| Compound | Space group | System | Theory | Remark | Result |
|---|---|---|---|---|---|
| orthorhombic SrZn intermetallic | Pnma, No. 62 | (001) slab, 15.5 Å film | HSE06 | - | electronic density of states near the Fermi level (within about 0.2 eV) 0.672 states/eV per atom |
| tetragonal Ca₄GeTe₄Se | I4, No. 79 | - | PBEsol | - | directionally averaged hole effective mass (harmonic mean) 0.683 mₑ; energy relative to the composition-weighted average of Ca₄GeSe₅ and Ca₄GeTe₅ in their I4 forms 12.73 meV/atom |
| tetragonal Hf₄MoPd₃ intermetallic | P4/mmm, No. 123 | (110) slab, 4.6 Å film | HSE06 | - | WF 3.91 eV |
| monoclinic Ga₅AlPAs₅ | Cm, No. 8 | - | PBEsol | - | calculated largest spacing between adjacent energy levels near the Fermi level 0.777 eV; calculated energy of the lowest unoccupied state relative to the highest occupied state 0.777 eV |
| hexagonal YScCSe | P6₃mc, No. 186 | neutral Y interstitial, 32-atom cell | HSE06 | - | electronic density of states near the Fermi level (within about 0.4 eV) 0.227 states/eV per atom |
| trigonal Sn₂NiF₆ (tin nickel fluoride) | P3̄, No. 147 | 2D sheet, 2 layers | HISS | - | ionisation energy 8.00 eV |
| monoclinic Hf₂Ti₂VSe₁₀ (hafnium titanium vanadium selenide) | C2/m, No. 12 | - | rVV10 | - | mean atomic volume 23.5 Å3/atom |
| orthorhombic Ta₃VPt₄ intermetallic | Fmm2, No. 42 | - | HSEsol | - | calculated energy band gap 0.00 eV |
| monoclinic Na₂LaSbS₄ | P2/m, No. 10 | - | HSE06 | - | calculated energy band gap 1.89 eV |
| Rh3Ga2Al2 | R-3m | (0001) surface, 13.5 Å film | GAM | doubtful: it includes the strain energy of another functional's geometry | specific surface energy 0.92 J/m^2 |
| orthorhombic ordered Mg₀.₆₂₅Zn₀.₃₇₅O | F222, No. 22 | neutral interstitial F atom, 32-atom cell | LDA | - | total spin magnetic moment of the cell 1 Bohr magnetons; maximum site-projected spin moment 0.703 Bohr magnetons |
| rhombohedral ZrSn₂Se₆ (zirconium tin selenide) | R3̄, No. 148 | 2D sheet, 2 layers | HSE06+D3 | - | calculated energy band gap 1.07 eV |